Simulation summary

When O on N's site in theta-TaN (space group P-6m2) is calculated with RPBE (remark: a doubtful electronic state; not checked against measurements), the relaxation volume ΔV_rel is 0.6 Å3, the slope of the defect formation energy versus biaxial strain in the (001) plane (tensile positive) is 12 meV/% and the strain derivative of the defect formation energy under uniaxial tension along [100] is 4 meV/%.

We ran hybrid DFT (HSE06) on Co on Ga's site in InGaZnO4 (space group P2/m) (with its cations ordered, in its lowest form at each charge) (remark: not checked against measurements) and found that its V_rel (q = -1, E_F = VBM) is 2.0 Å3 and its relaxation volume in charge state -1 with the Fermi level at the conduction band minimum is -1.7 Å3.

When the Ti interstitial in wurtzite gallium(III) nitride (lowest-energy structure on the migration pathway) is calculated with DFT (PBEsol) (remark: not checked against measurements), the V_rel (q = +2, E_F = VBM) is 14.9 Å3 and the relaxation volume in charge state +2 with the Fermi level at the conduction band minimum is 26.1 Å3.

When P on Si's site in RhSi (space group Pnma) is calculated with DFT (r2SCAN), the relaxation volume in a 192-site supercell is -0.2 Å3, the d_min(defect–Rh) is 2.36 Å and the Bader charge on the P point-defect atom is -0.12 e.

When Si on Hf's site next to interstitial O in HfO2 (space group Pca21) (in its lowest form at each charge) is calculated with DFT (r2SCAN) (remark: not checked against measurements), the relaxation volume ΔV_rel of the 0 charge state is 4.6 Å3, the rate of change of formation energy with (001) in-plane biaxial tensile strain at charge 0 is -218 meV/% and the strain derivative of the defect formation energy under uniaxial tension along [100], charge state 0 is -55 meV/%.

We ran DFT (r2SCAN) on substitutional H (H_Nb) in the off-centre configuration in niobium metal (space group Im-3m) and found that its relaxation volume in a 216-site supercell is -7.2 Å3, its d_min(defect–Nb) is 1.94 Å, its H defect-atom offset from the site center, Δr is 1.44 Å and its Bader charge on the H point-defect atom is -0.59 e.

When a substitutional Y impurity at the Hf site in hafnon (hafnium orthosilicate) (ground-state configuration in each charge state) is calculated with HSEsol (remark: not checked against measurements), the relaxation volume ΔV_rel of the 0 charge state is 9.4 Å3.

When a substitutional Ta impurity at the Al site in L12 scandium trialuminide is calculated with DFT (PBEsol) (remark: not checked against measurements), the relaxation volume ΔV_rel is 6.4 Å3, the min. slope of formation energy vs. (001) in-plane biaxial tensile strain across orientational variants of the defect is -80 meV/%, the largest (most positive or least negative) strain derivative of the formation energy among defect orientations, (001) biaxial tension is -14 meV/%, the lowest slope of formation energy vs. tensile strain among defect orientations, uniaxial stress along [100] is -60 meV/% and the strain derivative of the defect formation energy for uniaxial stress along [100] (tensile strain positive), maximum over defect orientations is -6 meV/%.

We ran DD-r2SCAN on Si on Zr's site next to interstitial H in monoclinic ZrO2 (space group P21/c) (in its lowest form at each charge) (remark: not checked against measurements) and found that its V_rel (q = -1, E_F = VBM) is 10.7 Å3, its relaxation volume in charge state -1 with the Fermi level at the conduction band minimum is 10.4 Å3, its strain derivative of the defect formation energy, dE_f/dε, for biaxial tension in the (001) plane, q = -1, E_F at the VBM is -93 meV/% and its strain coefficient of the formation energy for uniaxial stress along [100], tension positive, charge state q = -1, E_F = VBM is -114 meV/%.

When the O interstitial in intermetallic Pd₂Al₃ (space group P-3m1) is calculated with DFT (r2SCAN), the relaxation volume in a 180-site supercell is 9.6 Å3, the d_min(defect–Al) is 1.74 Å and the Bader charge on the O point-defect atom is -1.57 e.

When an O–vacancy defect pair (O_{C}–Va_{C}) in rock salt titanium monocarbide (lowest-energy structure on the migration pathway) is calculated with DFT (r2SCAN) (remark: a rival form or path lies close; not checked against measurements), the relaxation volume ΔV_rel is -0.2 Å3.

When a Ge substitutional in fcc iridium is calculated with RPBE (remark: the same calculation in PBEsol missed its lab check), the relaxation volume ΔV_rel is 0.5 Å3, the slope of the defect formation energy versus biaxial strain in the (111) plane (tensile positive) is -17 meV/% and the strain derivative of the defect formation energy under uniaxial tension along [100] is -5 meV/%.

We ran RPBE on the F interstitial in hcp cobalt (lowest-energy structure on the migration pathway) (remark: a rival form or path lies close; this method missed its lab check) and found that its relaxation volume ΔV_rel is 16.9 Å3.

When a Ge substitutional in diamond (carbon) (ground-state configuration in each charge state) is calculated with hybrid DFT (HSE06), the relaxation volume ΔV_rel of the 0 charge state is 10.8 Å3, the rate of change of formation energy with (001) in-plane biaxial tensile strain at charge 0 is -560 meV/% and the strain derivative of the defect formation energy under uniaxial tension along [110], charge state 0 is -277 meV/%.

We ran DFT (r2SCAN) on a C–H defect pair (C_{O}–Hᵢ) in alpha-aluminum oxide (space group R-3c) (ground-state configuration in each charge state) (remark: not checked against measurements) and found that its V_rel (q = -1, E_F = VBM) is 8.1 Å3, its relaxation volume in charge state -1 with the Fermi level at the conduction band minimum is 0.1 Å3, its strain derivative of the defect formation energy, dE_f/dε, for biaxial tension in the (001) plane, q = -1, E_F at the VBM is -268 meV/%, its rate of change of the formation energy with uniaxial-stress tensile strain along [100], q = -1, Fermi energy at the valence band edge, lowest value over orientations is -99 meV/% and its max. dE_f/dε over orientations (uniaxial stress ∥ [100], tensile ε > 0, q = -1, E_F = E_VBM) is -89 meV/%.

We ran DFT (PBEsol) on Co on W's site next to a vacancy of W in W (space group Im-3m) (in the lowest form on its migration path) (remark: this method missed its lab check) and found that its relaxation volume ΔV_rel is -9.6 Å3.

We ran DFT (r2SCAN) on off-center Ti on Si's site in ZrSi2 (space group Cmcm) (the 4c Si site whose nearest neighbor is Si at 2.39 Å) and found that its relaxation volume in a 216-site supercell is 5.9 Å3, its d_min(defect–Si) is 2.69 Å, its Ti defect-atom offset from the site center, Δr is 0.85 Å and its Bader charge on the Ti point-defect atom is 0.90 e.

When Sb on Ag's site in Ag (space group Fm-3m) is calculated with DFT (r2SCAN), the relaxation volume in a 216-site supercell is 8.9 Å3, the d_min(defect–Ag) is 2.96 Å and the Bader charge on the Sb point-defect atom is 0.02 e.

We ran hybrid DFT (HSE06) on the N interstitial in diamond cubic silicon (ground-state configuration in each charge state) and found that its V_rel (q = +1, E_F = VBM) is 6.0 Å3, its relaxation volume in charge state +1 with the Fermi level at the conduction band minimum is 3.2 Å3, its min. slope of formation energy vs. (001) biaxial tensile strain across orientational variants of the defect, q = +1, E_F = VBM is -132 meV/%, its maximum dE_f/dε over defect orientations for biaxial tensile strain in the (001) plane, q = +1, E_F at the VBM is 125 meV/%, its rate of change of the formation energy with uniaxial-stress tensile strain along [110], q = +1, Fermi energy at the valence band edge, lowest value over orientations is -62 meV/% and its max. dE_f/dε over orientations (uniaxial stress ∥ [110], tensile ε > 0, q = +1, E_F = E_VBM) is 135 meV/%.

We ran RPBE on the N interstitial in face-centered cubic platinum (lowest-energy structure on the migration pathway) (remark: the same calculation in PBEsol missed its lab check) and found that its relaxation volume ΔV_rel is 11.7 Å3.

When the P interstitial in copper dialuminide (space group I4/mcm) is calculated with DFT (r2SCAN), the relaxation volume in a 192-site supercell is 24.5 Å3 and the d_min(defect–Al) is 2.30 Å.

When a substitutional Ge impurity at the Al site in B3 aluminum arsenide (ground-state configuration in each charge state) is calculated with DFT (r2SCAN) (remark: not checked against measurements), the V_rel (q = +1, E_F = VBM) is 0.2 Å3, the relaxation volume in charge state +1 with the Fermi level at the conduction band minimum is -2.9 Å3, the strain derivative of the defect formation energy, dE_f/dε, for biaxial tension in the (001) plane, q = +1, E_F at the VBM is -1 meV/% and the strain coefficient of the formation energy for uniaxial stress along [110], tension positive, charge state q = +1, E_F = VBM is -1 meV/%.

When As on Ge's site next to B on Ge's site in diamond-cubic Ge (space group Fd-3m) (in its lowest form at each charge) is calculated with DFT (r2SCAN), the relaxation volume ΔV_rel of the 0 charge state is -21.2 Å3, the rate of change of formation energy with (001) in-plane biaxial tensile strain at charge 0 is 124 meV/%, the strain derivative of the defect formation energy for uniaxial stress along [110] (tensile strain positive), charge state 0, minimum over defect orientations is 60 meV/% and the strain derivative of the defect formation energy for uniaxial stress along [110] (tensile strain positive), charge state 0, maximum over defect orientations is 61 meV/%.

When Re on Si's site in CoSi (space group P213) is calculated with DFT (r2SCAN), the relaxation volume in a 216-site supercell is 6.1 Å3, the d_min(defect–Co) is 2.39 Å, the Re defect-atom offset from the site center, Δr is 0.09 Å and the Bader charge on the Re point-defect atom is 0.18 e.

We ran hybrid DFT (HSE06) on Bi on In's site in bixbyite In2O3 (space group Ia-3) (in its lowest form at each charge) (remark: not checked against measurements) and found that its V_rel (q = +1, E_F = VBM) is 6.2 Å3 and its relaxation volume in charge state +1 with the Fermi level at the conduction band minimum is 12.2 Å3.

When Tl substituting for Ga at the (111) coherent twin boundary in gallium(III) phosphide (space group F-43m) (rotational twin, defect charge q = 0) is calculated with r2SCAN (VASP), the relaxation volume far from the fault is 11.5 Å3.

When a vacancy of Y next to interstitial H in cubic Y2O3 (space group Ia-3) (in its lowest form at each charge) is calculated with DFT (r2SCAN) (remark: not checked against measurements), the V_rel (q = -2, E_F = VBM) is 6.6 Å3, the relaxation volume in charge state -2 with the Fermi level at the conduction band minimum is -2.1 Å3, the min. slope of formation energy vs. (001) biaxial tensile strain across orientational variants of the defect, q = -2, E_F = VBM is -96 meV/%, the maximum dE_f/dε over defect orientations for biaxial tensile strain in the (001) plane, q = -2, E_F at the VBM is -30 meV/%, the rate of change of the formation energy with uniaxial-stress tensile strain along [110], q = -2, Fermi energy at the valence band edge, lowest value over orientations is -50 meV/% and the max. dE_f/dε over orientations (uniaxial stress ∥ [110], tensile ε > 0, q = -2, E_F = E_VBM) is 26 meV/%.

When a H–H defect pair (Hᵢ–Hᵢ) in bromellite (beryllia) (ground-state configuration in each charge state) is calculated with hybrid DFT (HSE06) (remark: the pair may not be bound; not checked against measurements), the V_rel (q = -2, E_F = VBM) is 13.7 Å3, the relaxation volume in charge state -2 with the Fermi level at the conduction band minimum is -2.4 Å3, the strain derivative of the defect formation energy, dE_f/dε, for biaxial tension in the (001) plane, q = -2, E_F at the VBM is -397 meV/% and the strain coefficient of the formation energy for uniaxial stress along [100], tension positive, charge state q = -2, E_F = VBM is -149 meV/%.

We ran DFT (PBEsol) on Mn on Ru's site in B2 RuAl (space group Pm-3m) (remark: not checked against measurements) and found that its relaxation volume ΔV_rel is 0.3 Å3, its local magnetic moment on the solute atom is 2.8 μB, its difference in total spin moment between the defective and perfect supercells, M(defect) − M(perfect) is 2.6 μB, its slope of the defect formation energy versus biaxial strain in the (001) plane (tensile positive) is -4 meV/% and its strain derivative of the defect formation energy under uniaxial tension along [100] is -1 meV/%.

When interstitial Cl in PtAl2 (space group Fm-3m) (another low site, Cl next to 2 Al and 2 Pt, host Al displaced off the lattice sites, 1.57 Å from the nearest ideal Al site) is calculated with DFT (r2SCAN) (remark: rough, from a coarse k-mesh), the relaxation volume ΔV_rel is 24.2 Å3.

When a H–H defect pair (Hᵢ–Hᵢ) in 4H-silicon carbide (ground-state configuration in each charge state) is calculated with DD-r2SCAN (remark: not checked against measurements), the relaxation volume ΔV_rel of the 0 charge state is 4.5 Å3, the rate of change of formation energy with (001) in-plane biaxial tensile strain at charge 0 is -133 meV/% and the strain derivative of the defect formation energy under uniaxial tension along [100], charge state 0 is -53 meV/%.

We ran DFT (r2SCAN) on a substitutional Mn impurity at the La site in hexagonal lanthana (ground-state configuration in each charge state) (remark: not checked against measurements) and found that its V_rel (q = +2, E_F = VBM) is 4.0 Å3 and its relaxation volume in charge state +2 with the Fermi level at the conduction band minimum is 4.6 Å3.